DFT results

crystal  symmetry  case  functional  remark  vacancy-induced Δμ_tot [Bohr magnetons]
CsNbTeO6  Imma  neutral O vacancy defect (Vac_O)  r²SCAN  -  0.00
CsCdAl2As3  Ama2  neutral Cd vacancy  r²SCAN  -  0.00
Sr4Be2Sb2S3  P-3m1  neutral S vacancy defect (Vac_S)  r2SCAN+rVV10  -  0.00
Al2AsP  P-4m2  neutral Al vacancy  r²SCAN  -  3
Eu4Hf13N21  C2/m  neutral N vacancy defect (Vac_N)  GGA-PBEsol  -  2.68
Sr9In2As6Te3  C2/m  neutral Te vacancy defect (Vac_Te)  r2SCAN+rVV10  -  0.87
Bi2SbTe3  P-3m1  neutral Sb vacancy defect (Vac_Sb)  r2SCAN+rVV10  -  1.68
K2Hf(AsO4)2  P-3  neutral O vacancy defect (Vac_O)  r²SCAN  -  0.00
In2SiS3  P-1  neutral S vacancy defect (Vac_S)  r2SCAN+rVV10  -  0.00
Zr6Al4N3  Cmcm  neutral Al vacancy defect (Vac_Al)  LDA  -  0.00
RuTa2O6  P4_2/mnm  neutral O vacancy defect (Vac_O)  r²SCAN  -  0.00
Ag7Cr4O16  R-3m  neutral Ag vacancy defect (Vac_Ag)  r²SCAN  -  0.00
LiFeAs2O7  C2  neutral O vacancy defect (Vac_O)  r2SCAN+U  -  0.00
Ca4Ta2O9  P-3c1  neutral Ta vacancy  r²SCAN  -  1
Hf2Ta4Rh5Ir2Sb7  P1  neutral Rh vacancy defect (Vac_Rh)  r²SCAN  -  1
Be4TiN4  P2/c  neutral N vacancy defect (Vac_N)  r²SCAN  -  1
Cs8PdI6  I4/mmm  neutral I vacancy defect (Vac_I)  r2SCAN+rVV10  -  1
ordered Zr0.75Ti0.25N  R-3m  neutral N vacancy defect (Vac_N)  r²SCAN  -  0.00
FeInTeO6  P321  neutral O vacancy defect (Vac_O)  r2SCAN+rVV10  -  0.00
RhZr2Te6  P-3m1  neutral Zr vacancy defect (Vac_Zr)  r²SCAN  -  0.00
Pr2Br5  P2_1/m  neutral Pr vacancy defect (Vac_Pr)  r2SCAN+rVV10  4f moments left out  3
CoNbO4  I4_1md  neutral O vacancy defect (Vac_O)  r²SCAN  -  0.00
ordered Mg0.75Hg0.25Se  P-43m  neutral Se vacancy defect (Vac_Se)  r2SCAN+rVV10  -  0.00
Sr3BSbN2  Pnma  neutral N vacancy defect (Vac_N)  r2SCAN+rVV10  -  1